* a rearranged form of bare β-Ga2O3(010), after replacing 0.7 O per nm² by 2 Cl each, 1.37 nm² cell: r2SCAN+rVV10 (remark: a rebuilt layer, which a real surface needn't reach) no. of broken back bonds (whole cell) 5